Calculated properties

gold (Au) (space group Fm-3m), Sn substituting for Au at the (111) coherent twin boundary, referenced to the corresponding site in the bulk crystal by RPBE on rescaled r2SCAN geometries (VASP) (remark: not checked against measurements) → E_seg (hexagonal stacking, 0.0 Å from the fault midplane) -0.039 eV, E_seg (cubic stacking, 2.4 Å from the fault midplane) -0.026 eV
3/4-ML F-covered GaN(0001) (ML = one F per top Ga) after uptake of 5.7 HF per nm², 1.05 nm² supercell by r2SCAN+rVV10 (remark: a rebuilt layer, which a real surface needn't reach; the polar slab has an unscreened field) → Bader charge before modification (mean), lifted surface N bonded to 3 added H -1.66 e, final mean Bader charge on lifted surface N with 3 bonds to added H -1.22 e
the transition state for diffusion of S into the Ru(10-11) surface, 1.5 S atoms/nm², between its most stable site on the surface and that 2.15 to 4.3 Å deep by rev-vdW-DF2 (remark: the saddle leads to a state with a displaced host atom) → vertical offset of S above the highest atoms of the clean substrate -1.27 Å, shortest d(S–Ru) 2.18 Å, net Bader charge of S -0.37 e
Hf(cyclo[CCHCHCHCH])Cp(NH) adsorbed on Hf/N-terminated HfN(100) by rev-vdW-DF2 → net adsorbate charge (Bader partitioning of the electron density) -1.10 e, adsorption-induced work function change at a coverage of one adsorbate per 1.54 nm² 0.20 eV, harmonic ν_max of the adsorbate 3431 cm⁻¹
monoclinic zirconia, zinc substitutional on zirconium, net spin moment: 2 μB for charge +2, 1 μB for charge +1 by DFT-r2SCAN (remark: the same atoms are lower as another defect; one charge is never the lowest (negative U); the host also self-traps holes; such energies were too low in their lab check) → vertical absorption energy for exciting a valence band electron to the defect at charge +2 1.03 eV
bare Ir(111), band of the Ir-C stretch of CH3 bonded to Ir (one mode per cell) at the reacting site after the step SiMe3* → SiMe2* + Me* (earlier: SiMe3(NMe2) dissociates at its bond to NMe2), 1.0 nm² cell by DFT-PBEsol (remark: the product may have lower forms) → mean bond distance of the stretching bonds 2.108 Å
transition state of the gas-phase protolysis Ir(hfac)(CO)2 + HCl → IrCl(CO)2 + Hhfac, singlet path; Hhfac: hexafluoroacetylacetone (enol), hfac: hexafluoroacetylacetonate by ωB97X-D3(BJ) → breaking iridium–oxygen bond distance 2.07 Å, breaking-bond Ir-O MBO 0.46, breaking hydrogen–chlorine bond distance 1.31 Å, breaking-bond H-Cl MBO 0.89, distance between the Ir and Cl atoms of the bond being made 2.53 Å, MBO of the forming Ir–Cl bond 0.39
1st TS for Si-N cleavage with OH⁻(aq) as the etching species and the Si(OH)₃-N(CH₃)SiH₃ cluster standing in for SiCN, 3 further explicit waters, etchant at 1 mol/L, associative path; at this point: Si-O forms by B3LYP-D4/C-PCM → Si–N(leaving group) distance 1.750 Å, absolute value of the imaginary frequency 181 cm⁻¹, internuclear distance of the nascent Si–O bond 2.330 Å, attack angle relative to the bond to the leaving group 178 °
monolayer boron phosphide on a polar monolayer of α-In2Se3-type Ga2Se3, 2×2 on √3×√3 cells, rotated by 30°, the polar layer strained to fit, the polar layer's dipole towards boron phosphide, which lies on its fourfold side by HSE06-D3(BJ) on r2SCAN+rVV10 geometries (remark: not checked against measurements) → electrostatic potential jump across the slab, top minus bottom vacuum 1.441 V
wurtzite AlN with 12.5% Sr and 12.5% Ti on the cation sublattice, stress-free, one Al₃₆Sr₆Ti₆N₄₈ SQS, homogeneous ferroelectric reversal along the path through the layered-hexagonal nonpolar reference by DFT-r2SCAN (remark: not checked against measurements) → ferroelectric switching barrier 224.9 meV per formula unit, energy offset of the reversed-polarization state from the starting state, without dopant migration -4.4 meV per formula unit, P_s along c (ΔP/2) 122.8 μC/cm²
HCl* → Cl* + H* on Al/Ru-terminated RuAl(110) by harmonic transition-state theory on RPBE//rev-vdW-DF2 (remark: the saddle is mainly another motion than the bond's breaking) → log₁₀ of the forward rate constant k_f (s⁻¹) at 200 °C 12.9, log₁₀ of the forward rate constant k_f (s⁻¹) at 300 °C 12.9, log₁₀ of the forward rate constant k_f (s⁻¹) at 400 °C 12.9, log10(k_rev/s⁻¹) at 300 °C, per site at unit coverages 1.0, log10 of the probability of reaction per surface impingement from the gas at 300 °C -1.8
gaseous RuO2Cl2, name: dichlorodioxoruthenium by G0W0@ωB97X-D3(BJ)//ωB97X-D3(BJ) (remark: not checked against measurements) → vertical ionization energy from occupied level 1 (counted from the HOMO, degenerate levels as one) 10.5 eV, vertical ionization energy from occupied level 2 (counted from the HOMO, degenerate levels as one) 11.8 eV, vertical ionization energy from occupied level 3 (counted from the HOMO, degenerate levels as one) 12.0 eV, vertical ionization energy from occupied level 4 (counted from the HOMO, degenerate levels as one) 12.4 eV, vertical ionization energy from occupied level 5 (counted from the HOMO, degenerate levels as one) 13.3 eV, vertical ionization energy from occupied level 6 (counted from the HOMO, degenerate levels as one) 13.4 eV
tantalum phosphide (TaP) (space group I4₁md), freestanding 1.14-nm-thick (001)-oriented thin film, 8 atomic layers thick, inequivalent surfaces, Ta-terminated top covered by an ordered fluorine overlayer at 9 atoms nm⁻², T = 300 K, current ∥ the less conductive in-plane ⟨100⟩ axis by PBEsol on rescaled r2SCAN geometries (remark: not checked against measurements) → ballistic conductance per unit width at E − E_F = -0.2 eV 5.04 G₀/nm, ballistic conductance per unit width at E − E_F = -0.1 eV 4.40 G₀/nm, ballistic conductance per unit width at E − E_F = +0.1 eV 2.80 G₀/nm, ballistic conductance per unit width at E − E_F = +0.2 eV 1.87 G₀/nm
Al(CH₃)₂Cl* → Al(CH₃)₂* + Cl* on Al-precovered Al/Co-terminated CoAl(110) (14.3 Al/nm²), supercell area of 0.91 nm² by r2SCAN+rVV10//rev-vdW-DF2 (remark: the same calculation in rev-vdW-DF2 missed its lab check on clean surfaces' barriers; it may split as it lands; the slab's lower magnetic state isn't used; further bonds break past the saddle; the top lies below the separated reactants or products) → E_TS − E_IS, with the adsorbed reactant as initial state 0.22 eV
amorphous SiO₂ surface at a coverage of 4.1 OH per nm², O atom (in a molecule with no bond to the surface; bonded to H and C; accepting 2 H bonds from O, donating an H bond to O) of intact adsorbed tBuOH, coverage 0.69 × 10¹⁴ cm⁻² by HSE06 ΔSCF on r2SCAN+rVV10 geometries (remark: not checked against measurements; one small patch, and a learned potential made the glass; the surface is metastable, as it has a lower form) → core-level O 1s binding-energy shift (relative to O bonded to H and C in gaseous tBuOH) 0.44 eV
amorphous InGaZnO₄, O atom (bonded to 1 In, 1 Ga and 2 Zn; 2.63 Å from the defect) at an O vacancy with one H 3.5 Å away (charge -1; as H on metal; the missing O was bonded to 3 In and 1 Zn; the metals nearest to the vacant site are Zn at 1.5 Å, Zn at 1.7 Å, Zn at 1.8 Å, Zn at 2.4 Å and Zn at 3.2 Å) by DFT-r2SCAN (remark: not checked against measurements; a learned potential made the glass; metals trap two of the electrons, and in HSE06 such forms are almost never as stable as charge +1; includes a lasting rearrangement of the glass; without the cell's charged background, about 0.2 eV higher per unit of positive charge; with the core hole its sign may differ) → initial-state ΔBE(O 1s) vs. the O mean in the defect-free film 0.37 eV, O 1s BE shift (initial state only, same atom, defective minus pristine) 0.16 eV
germanium in place of an tungsten atom in amorphous W₃₉Si₂₃N₃₈, averaged over sites by RPBE on r2SCAN geometries (remark: not checked against measurements; a learned potential made the glass) → formation energy of the substitutional atom, bulk Ge and W references 0.74 eV
cluster of 3 Fe atoms on the bare NiAl(110) surface, lowest-lying isomer found, unreacted with the support by r2SCAN+rVV10 (remark: this method missed its lab check) → average adatom–adatom binding energy per atom of the cluster, isolated-adatom reference (positive = attractive) 0.18 eV, E_(N−1) + E_1 − E_N (adsorbed clusters and isolated adatom) 0.44 eV, ΔE per atom relative to bulk metal 1.15 eV, energy released per atom on forming the adsorbed cluster from free gas-phase atoms (positive if exothermic) 3.73 eV
zinc blende AlN co-doped with 12.5% Sr and 12.5% Hf on the cation sites, 0 GPa, Al₃₆Sr₆Hf₆N₄₈ quasirandom supercell, single configuration by r2SCAN+rVV10 (remark: not checked against measurements) → relative energy with respect to the wurtzite phase 74.5 meV per formula unit
uncharged aqueous species [RuO(C₂O₄)(H₂O)₃], octahedral, triplet, ligand bound by 2 carboxyl O; ligand, in any protonation state: oxalate by B3LYP-D4/C-PCM with no outer waters → O–H bond length of the H with the most positive partial charge 0.973 Å, zero-point energy 277.5 kJ mol⁻¹, CN(Ru) 6
Ta (space group Im-3m), Ag on Ta's site at the 1/2⟨111⟩ edge dislocation, Burgers vector 1/2⟨111⟩, line along ⟨112⟩, glide plane (110), one defect per 8.0 Å of line by DFT-PBEsol → shortest interatomic distance to Ag in the bulk crystal 2.88 Å, Lowdin charge of Ag, bulk 0.66 e
amorphous Ga-Zn mixed oxide with a molar Ga-to-Zn ratio of 1:2, O atom (bonded to 2 Ga and 1 Zn; to 2 Ga and 2 Zn without the defect; 1.80 Å from the defect) at an O vacancy holding two H (charge +2; as one H on metal and a hydroxyl; the missing O was bonded to 4 Zn; nearest metals Zn at 1.8 Å, Zn at 1.9 Å, Zn at 2.1 Å, Zn at 2.4 Å and Zn at 3.4 Å) by DFT-r2SCAN (remark: such values missed their lab check; a learned potential made the glass) → C_Q(¹⁷O) -4.56 MHz, electric field gradient asymmetry parameter 0.60
ordered Hf₀.₅Zr₀.₅O₂ (space group Pc), silicon substitutional on hafnium neighboring a carbon substitutional on oxygen, polar o-phase, alternating Hf/Zr (001) layers, q = +2, 4-coordinate O site, defect point group C1 by RPBE at r2SCAN's lattice → ⟨d(C–O)⟩ over 2 O neighbors of the defect C 1.474 Å, ⟨d(Si–O)⟩ over 2 O neighbors of the defect Si 1.743 Å
the gas-phase dissociation Pt(MeCp)HMe2 → Pt(MeCp)HMe + CH3 by r2SCAN-D4//ωB97X-D3(BJ) (remark: not checked against measurements) → bond dissociation energy D_0 2.15 eV
the reaction NbH3Cp2* → NbH2Cp2* + H* on Si-terminated NbSi2(10-12) precovered with 4.9 I per nm², 2.05 nm² cell by rev-vdW-DF2 (remark: the surface itself rearranges) → transition-state imaginary-mode wavenumber with immobile slab atoms, sign dropped 354 cm⁻¹, net adsorbate charge at the transition state from Bader analysis -0.56 e, ZPE correction to the forward barrier -0.04 eV
wurtzite aluminum nitride, iridium substitutional on aluminum, net spin moment: 3 μB for charge -1, 2 μB for charge -2 by DD-r2SCAN (remark: such values missed their lab check) → lattice relaxation energy in charge state -1, starting from the relaxed structure of charge state -2 1.06 eV, dimensionless Huang–Rhys coupling constant S for the defect relaxing in charge state -1 from its charge -2 geometry 60, effective vibrational energy ħΩ of the charge -1 state along the -1/-2 configuration coordinate 15 meV, lattice relaxation energy in charge state -2, starting from the relaxed structure of charge state -1 0.94 eV, dimensionless Huang–Rhys coupling constant S for the defect relaxing in charge state -2 from its charge -1 geometry 42, effective vibrational energy ħΩ of the charge -2 state along the -1/-2 configuration coordinate 18 meV
gas-phase dissociation Sc(NH2)(NEtMe)2⁻ → Sc(NH2)(NEtMe)⁻ + NEtMe by ωB97M-V//ωB97X-D3(BJ) (remark: not checked against measurements) → E_diss at 0 K 3.23 eV
isolated slab with 6 metal-atom layers built from bulk ferroelectric Pca21 HfO₂ in the (010) orientation, polar axis c, 2×1 cell, bare, doped with 2 N for O and 1 O vacancy per 53 Å² cell, dopants in the outermost cation layer at the face with the higher vacuum level before doping by LDA on r2SCAN+rVV10 geometries (remark: the same calculation in r2SCAN+rVV10 missed its lab check; the doped film is only metastable with the dopants in the middle; includes a rearrangement of a face with the dopants in the middle) → seg. energy w.r.t. film centre (negative = favourable) -0.128 eV per N
bare cobalt (0001) substrate, band of the Mo-Cl stretch of Cl bonded to Co and Mo (mixed with the symmetric Co-O stretch of O bonded to two Co and Mo; 2 modes per cell) at the reacting site after the step MoO2Cl2 → MoOCl2* + O*, 0.8 nm² surface cell by DFT-PBEsol (remark: the product may have lower forms) → mean bond distance of the stretching bonds 2.335 Å
bare Al(111) slab, C atom (bonded to H and 2 C; one of 3 alike) of intact adsorbed pyridine, coverage 0.91 × 10¹⁴ cm⁻² by r2SCAN ΔSCF on r2SCAN+rVV10 geometries (remark: not checked against measurements; a charge-transfer final state, so the main line may lie higher) → core-level C 1s binding-energy shift (relative to C bonded to H and 2 C in gaseous pyridine, a mean over 3 such atoms, after adding the adsorbate-free surface's work function) -1.63 eV, final-state (screening) part of the C 1s shift (relative to C bonded to H and 2 C in gaseous pyridine, a mean over 3 such atoms, after adding the adsorbate-free surface's work function) -3.01 eV
ordered In₀.₂₅Al₀.₇₅P (space group P-43m), lithium substitutional on indium, atomically ordered alloy by DFT-r2SCAN (remark: the spin is unsure; this charge state isn't settled) → Li local moment for q = 0 (PAW sphere) 0.04 μ_B
gaseous SeMe(OSiMe3), name: methyl(trimethylsiloxo)selenium by ωB97M-V//ωB97X-D3(BJ) (remark: not checked against measurements) → vertical IP 8.23 eV, adiabatic ionization energy 7.70 eV, adiabatic electron affinity 0.72 eV, vertical detachment energy of the anion 2.70 eV